{"compound": "Pb3Se2Te", "space_group": "C2/c", "method": "GFN1-xTB (tight binding)", "energy relative to the C2/m ordering [meV/atom]": 1.278}
{"compound": "YScN2", "space_group": "P-1", "method": "GGA-PBE", "energy relative to the C2/m ordering [meV/atom]": 3.930}
{"compound": "Na2CaZrO4", "space_group": "P1", "method": "GGA-PBE", "remark": "doubtful: it includes the strain energy of another functional's geometry", "energy relative to the C2/m ordering [meV/atom]": 7.581}